Calculated properties

Ge_Cu in a-Cu<sub>50</sub>Zr<sub>50</sub>, arithmetic mean over sites / RPBE on r²SCAN geometries (remark: not checked against measurements; a learned potential made the glass; only 2 sites gave a value; sites were chosen for an easy hop of the host's atom) / binding energy to a neighboring Cu vacancy (positive = attractive) 0.04 eV
Sb on Cu's site in amorphous Cu50Zr50, mean over sites / RPBE on r²SCAN geometries (remark: not checked against measurements; a learned potential made the glass; only 2 sites gave a value; sites were chosen for an easy hop of the host's atom) / binding energy to a neighboring Cu vacancy (positive = attractive) 0.37 eV